## β-Si3N4(0001) surface with 6.0 NH2/nm² and 6.0 NH/nm², reaction N-Ta(NMe2)4* + NH3 → N-Ta(NH2)(NMe2)3* + HNMe2 (co-reactant's ligand exchange; following N-H* + Ta(NMe2)5 → N-Ta(NMe2)4* + HNMe2; the grafted Ta is bonded to one NH of the surface), 1.50 nm² simulation cell
transition-state theory on ωB97M-V//r²SCAN+rVV10 results
remark: r2SCAN+rVV10 missed its lab check on barriers
lg(r/s⁻¹) per free surface site, gas → TS, 1 Torr, 100 °C: -5.7
lg(r/s⁻¹) per free surface site, gas → TS, 1 Torr, 200 °C: -4.2
lg(r/s⁻¹) per free surface site, gas → TS, 1 Torr, 300 °C: -3.2
lg(r/s⁻¹) per free surface site, gas → TS, 1 Torr, 400 °C: -2.4
lg(k/s⁻¹), adsorbed state → TS, at 100 °C: 0.1
lg(k/s⁻¹), adsorbed state → TS, at 200 °C: 2.4

## abstraction reaction AlH(CH3)2 + CH3 → Al(CH3)2 + CH4 in the gas phase
transition-state theory with Eckart tunneling on r²SCAN-D4//ωB97X-D3(BJ) results
log10 of the high-pressure-limit rate constant (cm³ molecule⁻¹ s⁻¹) at 100 °C: -12.8
log10 of the high-pressure-limit rate constant (cm³ molecule⁻¹ s⁻¹) at 200 °C: -12.9
log10 of the high-pressure-limit rate constant (cm³ molecule⁻¹ s⁻¹) at 300 °C: -12.9
log10 of the high-pressure-limit rate constant (cm³ molecule⁻¹ s⁻¹) at 400 °C: -12.8